monoclinic HfO2 [P2_1/c], Cu_i-In_Hf associate, charge -1, spin 1/2, about C1 symmetry, nucleus: In with 7 O at 2.16 to 2.34 Å and 1 Cu at 2.58 Å, part of the defect, 2.58 Å from the atom with the most spin by r2SCAN on HSE06 geometries (remark: this charge is never the stable one; the isotropic part lacks core polarization) → Fermi contact hyperfine parameter a of ¹¹⁵In 38.6 MHz, b(¹¹⁵In) (A∥ = a + 2b) -0.55 MHz